With B3LYP-D4/C-PCM, we obtain for Si–O bond cleavage in the low-k organosilicate cluster model Si(CH$_3$)$_2$(OH)–OSi(OH)$_3$ by F⁻ with NH$_4$⁺ in aqueous solution (microsolvated by 3 additional H2O, c(preassociated etchant) = 1 mol/L, associative path) (remark: this method missed its lab check) a ΔG at 25 °C from the lower to the upper of the two points defining the ωB97M-V barrier of 66.5 kJ mol⁻¹.
Calculations on the gas-phase protolysis Pt(MeCp)(CH3)3 + CH3SH → Pt(CH3S)(MeCp)(CH3)2 + CH4 with ωB97X-D3(BJ) yield a change in entropy from reactants to products at 298 K and 1 bar of -43.0 J/(mol K) and a zero-point energy difference (products minus reactants) of 5.0 kJ mol⁻¹.
Calculations on B on Ga's site next to In on Ga's site in wurtzite GaN [P63mc] (charge +1, spin 1/2, about C1 symmetry) with DD-PBE0 on HSE06 geometries yield a total spin population on the B atoms of 0.00 electrons, a total spin population on the Ga atoms of -0.01 electrons, a total spin population on the In atoms of 0.00 electrons and a total spin population on the N atoms of 1.01 electrons.
Calculations on thermal ALD of Al3Ti on Al-terminated Al3Ti(110) from Ti(N(CH3)2)2Cl2, then AlH(CH3)2 (doses: 10 Pa for 2 s then 100 Pa for 10 s, with 5 s purges) with a mean-field microkinetic model on rev-vdW-DF2 (worse than guessing on published processes) (remark: this model missed its lab check; growth from the precursor alone may be false; the model has no sink for the precursor's carbon, so any that stays limits growth; saturation is unsure, as dense layers rebuild the surface; the cycles deposit an excess of the co-reactant's metal, with solid AlN favoured; the co-reactant alone keeps depositing its own metal; not yet steady) yield a net GPC (Ti, 200 °C) of 0.0063 atoms/nm².
Calculations on the ligand transfer Cl* + Al(CH3)3 → CH3* + AlCl(CH3)2, which hands CH3 to a top Co atom (originally bonded to 5 Cl) on (10-14) surface of CoCl$_2$ (simulation cell with a 1.49 nm² cross-section parallel to the surface) with HSE06-D3(BJ)//r2SCAN+rVV10 (remark: r2SCAN+rVV10 missed its lab check on barriers; a higher saddle may lie on the way; a lower path may exist) yield an activation barrier relative to the adsorbed state of 0.96 eV, an E$_{TS}$ relative to the separated reactants of -0.08 eV and an E$_a$,overall (largest rise from any state to a later one, incl. desorption) of 1.80 eV.
With DFT-r2SCAN, we obtain for Ni$_3$Si (trinickel silicide) [Pm-3m] (L12-ordered, fully relaxed [110] tensile test) (remark: past the first instability in r2SCAN) a bond distance r_Ni–Si (bond with the largest elongation, ε$_{tensile}$ = 12.5%) of 2.754 Å.
Calculations on an O atom (bonded to 2 Ga and 1 Zn at 1.85 to 1.94 Å) in amorphous In-Ga-Zn-O (In:Ga:Zn = 1:3:6) (sample 5, generated by quenching, no defect introduced) with DFT-r2SCAN (remark: such values missed their lab check; a learned potential made the glass) yield a ¹⁷O quadrupole coupling constant (C_Q) of -3.80 MHz and an asymmetry parameter of the nuclear quadrupole interaction of 0.85.
With r2SCAN+rVV10 on rescaled PBEsol geometries, we obtain for the (7 -1 1)-oriented surface of Pt (platinum) [Fm-3m] (miscut from (100), without reconstruction) (remark: not checked against measurements) an electron work function of 5.73 eV.